We ran r²SCAN+rVV10 on Pmc21 ScAlN2(110) [wurtzite (10-10)] on Fm-3m CdO(100), fit 2 and found that its work of separation is 1.78 J/m², its shortest distance across is 1.83 Å and its interface dipole is 0.446 eV.
We ran r²SCAN+rVV10 on tetragonal BaTiO3(100) with a La2O2Se(01-11) overlayer and found that its work of separation is 1.50 J/m², its shortest distance across is 1.96 Å and its interface dipole is -0.800 eV.
We ran r²SCAN+rVV10 on TiAlN2(001) [rock salt (100)] with a SrHg(100) overlayer and found that its work of separation is 1.34 J/m², its shortest distance across is 2.79 Å and its contact potential is 2.24 eV.
When TaON(100) with a MgS(100) overlayer is calculated with r²SCAN+rVV10, the work of separation is 1.16 J/m², the shortest distance across is 1.99 Å and the interface dipole is -1.43 eV.
When P63/mmc CuScO2(10-10) on R-3m CuRhO2(10-11), fit 2 is calculated with r²SCAN+rVV10, the work of separation is 2.56 J/m², the shortest distance across is 1.81 Å and the interface dipole is -1.02 eV.
We ran r²SCAN+rVV10 on ZrRh3(100) with a Ta(110) overlayer, lattice match 2 and found that its work of separation is 6.22 J/m², its shortest distance across is 2.52 Å and its contact potential is 0.134 eV.
We ran r²SCAN+rVV10 on SrTiO3(110) with an orthorhombic perovskite BaTiO3(010) overlayer, lattice match 2 and found that its work of separation is 2.99 J/m², its shortest distance across is 2.01 Å and its interface dipole is -0.180 eV.
We ran r²SCAN+rVV10 on CoSi(100) with an In(001) overlayer and found that its work of separation is 1.87 J/m², its shortest distance across is 2.57 Å and its contact potential is -0.675 eV.